Task: estimate the r2SCAN+rVV10 + transition-state theory with a kT/h prefactor result for Si_2O≡Si dangling bond near the Si(001)/HfO2 interface (0.4 Å into the Si from interface 1, the upper (001) face of Si against HfO2, total charge 0, reaction: Si-H + H2O → Si-OH + H2) (remark: one path at one site in one model; more than one step, with one saddle converged; not checked against measurements).
Answer: base-10 logarithm of the reverse rate constant (s⁻¹) including zero-point energy at 125 °C -13.3 and base-10 logarithm of the reverse rate constant (s⁻¹) including zero-point energy at 400 °C -2.3

Task: estimate the r2SCAN+rVV10 result for the reaction AsH3(g) → AsH2* + H* (dissociative adsorption; AsH2 goes to the Al atom and H to the Sb atom) at two bonded surface atoms (bare Al and bare Sb) on clean AlSb(110) (1.61 nm² cell) (remark: this method missed its lab check on barriers; a higher saddle may lie on the way).
Answer: activation barrier relative to the adsorbed state 0.99 eV, ETS relative to separated reactants 0.19 eV and Ea,rev 0.54 eV

Q: What does HSE06//r2SCAN+rVV10 give for H-passivated 4H-SiC(0001), one H per surface Si, after H→Br exchange of 1.0 atoms per nm² (A = 0.98 nm² per surface cell) (remark: on the hexagonally stacked one of this polytype's two terraces; r2SCAN+rVV10 missed its lab check on level shifts)?
A: The vacuum-level shift ΔE_vac from the unmodified surface, with the slab-interior potential as reference is 0.16 eV.

Q: What does harmonic transition-state theory on optB88-vdW//rev-vdW-DF2 give for the reaction Mo((CH3)3CN)2Cl2* + O* → Mo(CH3C(CH2)(CH3)N)((CH3)3CN)Cl2* + OH* on Mo(110) precovered with 9.1 O per nm² (lateral cell area: 1.75 nm²) (remark: the same calculation in rev-vdW-DF2 missed its lab check on clean surfaces' barriers; an adsorbed state may be short-lived; it may split as it lands; may be too fast, as any rise to the separated fragments isn't counted)?
A: The log10 of the forward reaction rate per site in s⁻¹ at unit coverages and 200 °C is -6.4, the log10 of the forward reaction rate per site in s⁻¹ at unit coverages and 300 °C is -3.2 and the log10 of the forward reaction rate per site in s⁻¹ at unit coverages and 400 °C is -1.0.

Q: What does HSE give for a Nb-on-Mg substitution (NbMg) in Mg3CdTe4 (P-43m, #215) (atomically ordered alloy)?
A: The emission linewidth at 300 K for hole capture by the 0 charge state is 0.29 eV.

Task: estimate the GGA-PBEsol result for an isolated Au adatom at a close-packed step edge of V(110) (remark: the same calculation in r2SCAN+rVV10 missed its lab check on barriers; a lower route may have been missed).
Answer: hopping barrier for interlayer transport down the step, measured from the upper-edge site 0.642 eV and activation energy for step descent via the exchange mechanism, starting at the upper edge 0.436 eV

Task: estimate the r²SCAN result for a regular Si atom (as a self-trapping site) near the interface of SiO2 on Si(001) (model 4) (2.9 Å into the amorphous SiO2 from interface 1, at a site bonded to 4 O, Fermi level at the VBM of Si) (remark: one site in one model; not checked against measurements).
Answer: formation energy relative to the as-built neutral site at charge 0 0.00 eV

Task: estimate the LAK on r2SCAN geometries result for an O atom (neighbours Ga at 1.88 Å (which has 4 O), Zn at 1.95 Å (4 O), Zn at 2.08 Å (4 O), Zn at 2.14 Å (4 O); 2.4 Å from the defect) at interstitial H (charge -1; as H on metal; nearest metals Zn at 1.6 Å, Zn at 1.8 Å, Ga at 3.1 Å, Ga at 3.1 Å and Zn at 3.3 Å) in amorphous gallium zinc oxide with an atomic Ga:Zn ratio of 1:1 (remark: such values missed their lab check; a learned potential made the glass; usually not the lowest form at this charge).
Answer: ¹⁷O quadrupolar coupling constant C_Q 3.36 MHz and quadrupolar asymmetry parameter ηQ 0.58

Q: What does transition-state theory on HSE06-D3(BJ)//r2SCAN+rVV10 give for the etch step (*O)3SiH + HF(g) + H2O(g) → (*O)2SiHF + *OH + H2O(g) (HF breaking the Si-O back bond, with H2O as the proton's relay) on α-cristobalite SiO2(101) with 4.9 Si-H per nm² (1.63 nm² cell) (remark: r2SCAN+rVV10 missed its lab check on barriers)?
A: The log10 of the rate constant in s⁻¹ for reaction from the adsorbed state at 25 °C is -4.4, the log10 of the rate constant in s⁻¹ for reaction from the adsorbed state at 250 °C is 1.9 and the log10 of the rate constant in s⁻¹ for reaction from the adsorbed state at 600 °C is 5.2.

Task: estimate the HSE result for a Ge dangling bond with mixed back-bonding (two Si, one Ge) near SiO2-covered relaxed Si0.5Ge0.5(001) (1.4 Å into the Si0.5Ge0.5 from interface 1, total charge 0, reaction: Ge-Cl + H2O → Ge-OH + HCl) (remark: one path at one site in one model; not checked against measurements).
Answer: ΔE = E_final − E_initial 0.76 eV

Task: estimate the DD-PBE0 on HSE06 geometries result for Ta on Hf's site next to Y on Zr's site in HfZrO4 (Pc) (polar orthorhombic phase, Hf and Zr in alternate (001) planes, charge -1, spin 1/2, about C1 symmetry, nucleus: Ta with 7 O at 1.95 to 2.29 Å, part of the defect and with the most spin).
Answer: spin-up minus spin-down electron count in the atom's Voronoi cell 0.675 electrons

Task: estimate the r²SCAN result for a Zn atom (bonded to 4 O; to 5 O without the defect; 2.78 Å from the defect) at an O vacancy holding two H (charge 0; as two H on metals; the missing O was bonded to 1 In and 2 Zn; nearest metals Zn at 1.9 Å, In at 2.1 Å, Zn at 2.1 Å, Zn at 2.8 Å and Zn at 3.0 Å) in amorphous In-Ga-Zn oxide (In:Ga:Zn = 5:1:6) (remark: such values missed their lab check; a learned potential made the glass; includes a lasting rearrangement of the glass).
Answer: nuclear quadrupole coupling constant C_Q of ⁶⁷Zn -23.3 MHz and quadrupolar asymmetry parameter ηQ 0.86